Calculated properties

α-NaFeO2-type HfSrN$_2$ by r2SCAN meta-GGA => magnetic moment per atom 0.0 μB per atom
UO$_2$Br$_2$ (Cmmm, #65) by r²SCAN+rVV10 => magnetic moment per atom 0.0 μB per atom